Calculated properties

r2SCAN gives Zr3Co2Ge3 (space group Cmcm) a mean Bader effective charge QB of Zr of 1.43 e, a mean Bader effective charge QB of Co of -0.51 e and a mean Bader effective charge QB of Ge of -1.09 e.
r2SCAN+rVV10 gives monoclinic La4Bi2SbN2 (space group C2/m) a mean Bader effective charge QB of La of 1.66 e, a mean Bader effective charge QB of Bi of -1.15 e, a mean Bader effective charge QB of Sb of -0.98 e and a mean Bader effective charge QB of N of -1.68 e.
r2SCAN+U predicts that triclinic SrMo3(BO3)4 (space group P1) has a mean Bader effective charge QB of Sr of 1.68 e, a mean Bader effective charge QB of Mo of 2.19 e, a mean Bader effective charge QB of B of 2.42 e and a mean Bader effective charge QB of O of -1.50 e.
r2SCAN+rVV10 predicts that triclinic HgGeF5 (space group P-1) has a mean Bader effective charge QB of Hg of 0.82 e, a mean Bader effective charge QB of Ge of 2.79 e and a mean Bader effective charge QB of F of -0.72 e.
r2SCAN gives tetragonal SrAu4As2 (space group P4_2/mnm) a mean Bader effective charge QB of Sr of 1.47 e, a mean Bader effective charge QB of Au of -0.26 e and a mean Bader effective charge QB of As of -0.22 e.
r2SCAN+rVV10 gives C13H14O5 (space group P21) a mean Bader effective charge QB of C of 0.32 e, a mean Bader effective charge QB of H of 0.10 e and a mean Bader effective charge QB of O of -1.11 e.
r2SCAN predicts that cubic HfZrCoIr (space group F-43m) has a mean Bader effective charge QB of Hf of 1.59 e, a mean Bader effective charge QB of Zr of 1.60 e, a mean Bader effective charge QB of Co of -0.75 e and a mean Bader effective charge QB of Ir of -2.44 e.
r2SCAN+U gives monoclinic Co2Ta2O7 (space group C2/m) a mean Bader effective charge QB of Co of 1.46 e, a mean Bader effective charge QB of Ta of 2.93 e and a mean Bader effective charge QB of O of -1.25 e.
r2SCAN predicts that orthorhombic V4Ru3Ir (space group Pmmm) has a mean Bader effective charge QB of V of 1.16 e, a mean Bader effective charge QB of Ru of -1.05 e and a mean Bader effective charge QB of Ir of -1.48 e.
r2SCAN predicts that monoclinic CoIrS4 (space group P2_1/c) has a mean Bader effective charge QB of Co of 0.75 e, a mean Bader effective charge QB of Ir of 0.57 e and a mean Bader effective charge QB of S of -0.33 e.
r2SCAN gives orthorhombic RhIn3 (space group Pnma) a mean Bader effective charge QB of Rh of -0.97 e and a mean Bader effective charge QB of In of 0.32 e.
r2SCAN gives Gd4Au2O9 (space group Pbcn) a mean Bader effective charge QB of Gd of 2.18 e, a mean Bader effective charge QB of Au of 1.04 e and a mean Bader effective charge QB of O of -1.20 e.